We ran PBEsol on r2SCAN+rVV10 geometries on an isolated slab with 6 metal-atom layers built from bulk ferroelectric Pca21 HfO₂ in the (001) orientation (polar axis c, with 1 H2O taken up on each face per 26 Å² cell, faces named by its polarization as cut) (remark: not checked against measurements; the film left that phase as it relaxed, and what it became depends on the search) and found that its excess energy per surface area (mean of both faces, relative to the crystal and free H2O at 0 K) is 0.416 J/m² and its energy relative to the bulk monoclinic (P21/c) phase and free H2O at 0 K is 173.4 meV per cation.